DFT results

Calculations on Cu₄Hg₂SiGeS₄Se₄ (space group P1, No. 1) (-1.6% biaxial strain in the (010) plane) with PBEsol yield an energy relative to the unstrained cell of 4.566 meV/atom and a mean in-plane stress, positive in tension of -2.126 GPa.

Calculations on SnSi3Bi4S4 (space group P1) with PET-OMat-S+D3(BJ) (machine-learned potential) yield a lowest optical phonon at the zone centre (negative if imaginary) of 33.38 cm⁻¹.

With r2SCAN, we obtain for Sc5AlGaN7 (space group R3m) (-1.5% biaxial strain in the (0001) plane, other dimensions held) an energy relative to the unstrained cell of 9.221 meV/atom and a mean in-plane stress, positive in tension of -9.066 GPa.

Calculations on CrB₃ (space group R3̄m, No. 166) (on the lattice of MoB3) with PBEsol yield a bulk modulus of 142 GPa.

Calculations on V₃PtB₄ (space group Pmmm, No. 47) with r2SCAN yield a lattice constant a of 2.976 Å, a lattice constant b of 3.109 Å, a lattice constant c of 8.138 Å, a density of 8.626 g/cm³ and a mean distance to the nearest neighbour of 1.992 Å.

Calculations on InSc3N4 (space group R3m) (+3.6% biaxial strain in the (0001) plane, other dimensions held) with HSE06 yield a computed smallest direct gap of 2.542 eV.

Calculations on LuAgO2 (space group P63/mmc) with r2SCAN yield an elastic constant C33 of 298.5 GPa, an elastic constant C44 of 6.99 GPa and a Poisson's ratio (Hill average) of 0.386.

Calculations on Sc6As4TeS (space group C2/m) (-1% uniaxial strain along [001]) with HSE06 yield a computed band gap of 0.00 eV.